{"formula": "HfGeW2O10", "sg": "Pmm2", "xc": "r2SCAN", "remark": "doubtful: it includes the strain energy of another functional's geometry", "energy of mixing from HfWO5 and GeWO5 in the Pmma structure [meV/atom]": -14.13}